Simulation summary

Formula  Space group  Case  Theory  Remark  γ_surf [J m-2]
tetragonal ferrous fluoride(001) surface  P42/mnm  7.1 Å thick layer  PBEsol  not the ground state  0.54